Task: estimate the r²SCAN result for monoclinic Mg3Ag2Ga9 intermetallic [C2/m].
Answer: cell volume per atom 18 Å^3/atom

Q: What does MVS give for a (010)-oriented surface of orthorhombic TaRh2 intermetallic [Cmmm] (11.9 Å thick film)?
A: The density of states within about 0.2 eV of the Fermi energy is 0.537 states/eV per atom.

Q: What does v2-sregTM give for a (11-20) slab of SrAgCu intermetallic (≈11 Å thick, Ag → Au substitution at the outermost Ag sites)?
A: The computed energy band gap is 0.0 eV.

Q: What does HSE06 give for a (10-11)-oriented surface of rhombohedral KSnF3 (potassium tin fluoride) [R-3] (5.3 Å thick film)?
A: The computed direct band gap is 4.928 eV.

Task: estimate the HSE06 result for tetragonal Ag2BiSbF8 [I4/mmm].
Answer: hole effective mass (harmonic mean over directions) 1.821 m₀

Task: estimate the PET-MAD-S 1.6 (machine-learned potential) result for tetragonal Cu2InAlS4 (copper indium aluminum sulfide) [I-42m] (remark: without LO-TO splitting).
Answer: top zone-centre optical mode 441 cm⁻¹

Q: What does r²SCAN give for a Cl dopant on a Se site in monoclinic PbCd4S3Se2 [C2/m] (1 of 10 replaced)?
A: The lattice parameter a is 13.26 Å, the length of lattice vector b is 3.981 Å, the lattice constant c is 9.815 Å, the mean dopant–neighbour distance over the 6 closest atoms is 2.959 Å and the change in average atomic volume is 0.206 %.

Task: estimate the HSEsol result for SrCaAg4Ge2S8 [P222] (remark: doubtful: it includes the strain energy of another functional's geometry).
Answer: formation energy referenced to the I222 phases of SrAg2GeS4 and CaAg2GeS4 1.626 meV atom⁻¹

Q: What does PET-OMat-S (machine-learned potential) give for rhombohedral Fe3Ni5 intermetallic [R3m]?
A: The ΔHf is 0.0 eV atom⁻¹.

Task: estimate the PBEsol result for MgIn4Ga4 [I4/mmm] (remark: without LO-TO splitting).
Answer: top zone-centre optical mode 168 cm⁻¹

Q: What does MACE-MPA-0 (machine-learned potential) give for a Mn dopant on a Pt site in monoclinic PtNiCu2Al6 intermetallic [Cm] (1 of 4 replaced)?
A: The substitutional energy is 2.1 eV.

Q: What does r²SCAN give for a (110)-oriented surface of cubic WMn2Ga intermetallic [Fm-3m] (6.2 Å thick film)?
A: The magnetic moment is 1.5 Bohr magnetons per atom.

Q: What does PBEsol give for hexagonal SrAl2 intermetallic [P6/mmm]?
A: The lattice parameter a is 4.624 Å, the lattice constant c is 4.143 Å, the density is 3.065 g/cc, the average nearest-neighbor distance is 2.906 Å and the shortest nearest-neighbor distance is 2.669 Å.
Experiment gives SrAl2 (orthorhombic, Imma) a density of 3.12 g/cm³.

Task: estimate the PET-OMat-S (machine-learned potential) result for tetragonal Mg2AuGaSe4 (magnesium gold gallium selenide) [I-42m].
Answer: cell volume per atom 26 Å^3/atom

Task: estimate the r²SCAN result for a neutral Fe-on-Hf antisite in cubic HfFeCo4 intermetallic [F-43m] (calculated in a cell of 24 atoms).
Answer: mean outward relaxation of the nearest neighbours around the defect -0.061 Å and largest host-atom relaxation distance 0.127 Å

Task: estimate the vdW-DF result for a (101)-oriented surface of tetragonal Li6S2Se [I4/mmm] (4.0 Å thick film).
Answer: ionization potential 5.0 eV

Task: estimate the r²SCAN result for neutral H in an interstitial position in γ-PbGe4O9 (supercell size: 28 atoms, reference: pure elements).
Answer: formation enthalpy 1.8 eV

Q: What does MACE-MPA-0 (machine-learned potential) give for the neutral In vacancy in tetragonal InGa3N4 (indium gallium nitride) [P-4m2] (supercell size: 32 atoms, reference: pure elements)?
A: The formation enthalpy is 5.0 eV.

Task: estimate the LDA result for the (11-20) surface of InSn [P-6m2] (9.7 Å film).
Answer: computed energy band gap 0.0 eV
In experiments on bulk InSn (phase not stated), the band gap is 0 eV (a metal, no gap).

Task: estimate the mBEEF result for a (111)-oriented surface of cubic Mn3Pt intermetallic [Pm-3m] (4.1 Å thick film) (remark: doubtful: it includes the strain energy of another functional's geometry).
Answer: surface energy 2.5 J/m2

Q: What does PBEsol give for a neutral P vacancy (site 1 of 4) in In2GaP3 [R3] (24-atom cell, from the pure elements) (remark: doubtful)?
A: The formation enthalpy is 1.9 eV.

Q: What does PBEsol give for orthorhombic BaLa3S4 (barium lanthanum sulfide) [Cmmm]?
A: The lattice parameter a is 8.394 Å, the length of lattice vector b is 11.82 Å, the lattice constant c is 4.163 Å, the density is 5.484 g/cc, the average nearest-neighbor distance is 2.915 Å and the mean nearest-neighbour (NN) distance of sulfur for a coordination number of 6 is 2.957 Å.

Q: What does PBEsol give for a (0001)-oriented surface of rhombohedral RhPt3Sb8 (rhodium platinum antimonide) [R-3] (3.7 Å thick film)?
A: The surface energy is 0.7 J/m2.

Q: What does HLE16 give for Sr2CdAs2 [Cmc21]?
A: The computed direct band gap is 1.298 eV.